First-principles data

Calculations on La-P co-doped m-HfO2 (P21/c), 3.12 cat% La and 3.12 cat% P (zero stress, one Hf30LaPO64 special quasirandom structure (SQS)) with PBEsol (remark: not checked against measurements) yield a direction-averaged optical permittivity of 4.83.